Computed values

r2SCAN+U run on NaLaCu2O4 (I4/mmm) finished: crystallographic density D_x = 5.96 g cm⁻³, energy relative to competing phases = 31 meV atom⁻¹